* HfSeH2 (R-3m): r²SCAN+D3(BJ) unit-cell parameter a 3.477 Å, lattice parameter c 29.10 Å
* Al2PAs (R3), Ge substituting for Al (site 3 of 4), 1 in 16: r²SCAN unit-cell parameter a 9.681 Å, lattice parameter c 11.90 Å, ⟨d_NN⟩ (dopant site, 4-fold coordination) 2.531 Å, ΔV_atom/V_atom 0.256 %